Computed values

the reaction CNH2* → NH2* + C* on Ni/Si-terminated NiSi(111) by rev-vdW-DF2 (remark: not checked against measurements; the surface itself rearranges) -> reaction energy with each species adsorbed separately -0.41 eV
dimolybdenum carbide (No. 60), Al diffusing by the vacancy mechanism, on the Mo site, paired with a V_Mo, axes a < c < b by HSE06 on r2SCAN geometries (remark: not checked against measurements; a hybrid on so coarse a k-mesh is unreliable in a metal; activation energies built on it missed their lab check) -> migration energy along [101] 2.70 eV
cubic diamond (carbon), substitutional N impurity, BTE-RTA, T = 300 K, q = -1, n_def = 1e20 cm⁻³, carrier-phonon scattering not included by HSE06 (partly with r2SCAN force constants) + T-matrix and Boltzmann transport (remark: the same calculation in r2SCAN missed its lab check on dopants that give free carriers; from a small supercell, whose images affect the defect strongly) -> phonon frequency at 50% thermal conductivity accumulation 6.7 THz, cutoff phonon mean free path for 50% accumulation of κ_lat 1400 nm
isolated neutral Al–Cd diatomic system, lowest-energy electronic solution found, head-on encounter, energy as ECM by scalar-relativistic Hartree-Fock (remark: not checked against measurements) -> internuclear separation at closest approach for E = 1 eV 2.314 angstrom, internuclear separation at closest approach for E = 3 eV 2.002 angstrom, internuclear separation at closest approach for E = 10 eV 1.614 angstrom, internuclear separation at closest approach for E = 30 eV 1.300 angstrom, internuclear separation at closest approach for E = 100 eV 1.014 angstrom, internuclear separation at closest approach for E = 300 eV 0.777 angstrom
polar orthorhombic (Pca21) Hf0.5Zr0.5O2 with Ti on 6.25% of the cation sites, (111) film at 0% biaxial strain, one quasi-random Hf15Zr15Ti2O64 cell, single domain, axis 1 the long one and 3 along the polarization as counted from fluorite by r2SCAN meta-GGA (remark: not checked against measurements) -> out-of-plane d33,f of a substrate-clamped film -2.71 pm/V
GaAs (F-43m), ordered alloy with Mg on 1 of 8 Ga sites, neutral Ga7MgAs8 cell of symmetry F-43m by r2SCAN meta-GGA -> average lattice parameter a referred to the host unit cell 5.707 angstrom, volume change per Mg atom relative to the pure host 7.2 Å³
orthorhombic tantalum(V) nitride, S atom occupying a N lattice site, Wyckoff position 8f, coordinated by 3 Ta at 2.01 Å on average by r2SCAN with HSE06 band edges + a hydrogenic model with r2SCAN's band mass (remark: this method missed its lab check) -> donor level (+/0) above Ev 2.27 eV, donor level (+/0) below Ec 0.00 eV
NiCl2(NH3) → NiCl(NH3) + Cl (gas phase) by B2GP-PLYP-D3(BJ)//ωB97X-D3(BJ) (remark: not checked against measurements) -> BDE(0 K) 2.77 eV
CdI2-type vanadium diiodide by rev-vdW-DF2 (remark: open d shells are described poorly without a U) -> top of the phonon spectrum, neglecting LO/TO splitting 216 cm^-1, zero-point vibrational energy 0.022 eV per atom, molar vibrational entropy at 298 K (per mole of formula units) 126.6 J/(mol K)
a-In–Ga–Zn–O with cation ratio In:Ga:Zn = 1:1:2, In atom (bonded to 5 O at 2.10 to 2.19 Å), defect-free, melt-quenched sample 3 by r2SCAN with semicore states (remark: such values missed their lab check, which had only other elements; a learned potential made the glass) -> nuclear quadrupole interaction constant C_Q(¹¹⁵In) 207 MHz
nickel disilicide (No. 225), freestanding (110) thin film (t = 1.14 nm), d = 6 ML, current parallel to [1-10], T = 300 K by RPBE on rescaled r2SCAN geometries (remark: not checked against measurements) -> ballistic conductance per unit width at E − EF = -0.2 eV 6.10 G₀/nm, ballistic conductance per unit width at E − EF = -0.1 eV 5.77 G₀/nm, ballistic conductance per unit width at E − EF = +0.1 eV 5.55 G₀/nm, ballistic conductance per unit width at E − EF = +0.2 eV 6.29 G₀/nm
monoclinic hafnium oxide (No. 14), Sc atom occupying a Hf lattice site by r2SCAN with HSE06 band edges + a polaron self-interaction correction (remark: a charge may not be stable; this method missed its lab check on levels) -> no-phonon line energy for electron trapping by the defect in charge state 0 4.88 eV, lattice reorganization energy λ (e⁻ capture, initial q = 0) 1.06 eV, mean phonon energy ħω for electron capture at q = 0 51 meV, Huang–Rhys factor (lower bound) for electron capture in the 0 charge state 20.9, classical electron capture barrier for charge state 0 3.45 eV, photoluminescence linewidth at 300 K for recombination of a conduction-band electron with the defect in charge state 0 0.63 eV
the gas-phase reaction Zr(iPr)(OMe)3 → ZrH(OMe)3 + propene by PBE0-D3(BJ) (remark: not checked against measurements) -> one-step enthalpic barrier at 298 K 132.6 kJ mol⁻¹, STS − S_reactants at 298 K and 1 bar, single step -18 J/(mol K)
first transition state in the aqueous cleavage of the B-F bond of [B(OH)3-F]⁻ by water, 3 further explicit waters, in pure water, dissociative path; at this point: B-F breaks by B3LYP-D4/C-PCM -> d(B–F) for the bond to the leaving group 1.966 angstrom, imag. freq. (abs. value) 241 cm^-1
aqueous cleavage of the Si-H bond of Si(AsH2)(SiH3)(OH)-H (a cluster model of silicon with arsenic) by water, associative mechanism, in pure water, 3 extra water molecules treated explicitly by ωB97M-V/SMD//B3LYP-D4 (remark: this method missed its lab check) -> electronic complexation energy (reactant complex minus separated reactants) -30.8 kJ mol⁻¹, E_elec rel. to isolated reactants (TS1, Si-O formation, 2 × H transfer) 51.0 kJ mol⁻¹, E_elec rel. to isolated reactants (INT, adduct) 47.5 kJ mol⁻¹, electronic energy of TS2 (Si–H bond cleavage and H transfer) relative to separated reactants 61.8 kJ mol⁻¹, product complex (PC) electronic energy relative to infinitely separated reactants -88.2 kJ mol⁻¹
wurtzite ZnO (P63mc), vacancy of Zn, net spin 1 μB at charge -1 and 0 μB at charge -2 by r2SCAN meta-GGA -> mass-weighted structural difference ΔQ = (Σ mi ΔR_i²)^½ between charge states -1 and -2 0.76 amu^½ Å, largest atomic displacement between the -1 and -2 charge states 0.07 angstrom